Simulation summary

Task: estimate the r2SCAN+rVV10 result for one Na atom on free-standing graphene with a single C vacancy, at 6% biaxial tension (remark: not checked against measurements; the saddle is unconfirmed; assumes that the spin changes freely).
Answer: through-sheet diffusion barrier from where the atom lands 3.06 eV

Q: What does r2SCAN+rVV10 give for single Co atom on free-standing monolayer 1H-WS2 with a single W vacancy (remark: not checked against measurements; the atom falls into the opening, which then holds it; leaving the opening costs more)?
A: The through-sheet diffusion barrier from where the atom lands is 0.00 eV.

Q: What does RPBE on r2SCAN+rVV10 geometries give for Ta single atom on pristine GaS monolayer, free-standing (remark: not checked against measurements; a trap on the path costs more to leave)?
A: The through-sheet diffusion barrier from where the atom lands is 0.42 eV.

Q: What does HSE06+rVV10 on r2SCAN+rVV10 geometries give for Rh adatom on freestanding 1H-MoS2 (monolayer, ε = 6% biaxial tension) with one S vacancy on each side, nearest to each other (remark: not checked against measurements; assumes that the spin changes freely; leaving the opening costs more)?
A: The through-sheet diffusion barrier from where the atom lands is 0.38 eV.

Q: What does rev-vdW-DF2 on r2SCAN+rVV10 geometries give for Zn adatom on free-standing N-doped monovacancy graphene, with the 3 atoms around the C vacancy replaced by N (remark: not checked against measurements; leaving the opening costs more)?
A: The through-sheet diffusion barrier from where the atom lands is 1.31 eV.

Task: estimate the HSE06+rVV10 on r2SCAN+rVV10 geometries result for free-standing monolayer h-BN with a Stone-Wales defect and one adsorbed Cr atom (remark: not checked against measurements; the atom heals the defect; a trap on the path costs more to leave; from below, a trap on the path costs more to leave; the highest hop lies on one face, not in the crossing).
Answer: E_b(top→bottom) through the sheet, referenced to the landing site 0.73 eV and through-sheet diffusion barrier from below, starting at the landing site 0.85 eV

Task: estimate the rev-vdW-DF2 on r2SCAN+rVV10 geometries result for one iron adatom on unsupported graphene with a 555–777 reconstructed divacancy (remark: not checked against measurements; assumes that the spin changes freely).
Answer: through-sheet diffusion barrier from where the atom lands 1.70 eV

Q: What does rev-vdW-DF2 give for one Sn atom on a free-standing trigonal-prismatic (1H) TaS2 monolayer missing one S atom from its upper face (remark: not checked against measurements)?
A: The E_b(top→bottom) through the sheet, referenced to the landing site is 4.66 eV and the through-sheet diffusion barrier from below, starting at the landing site is 4.31 eV.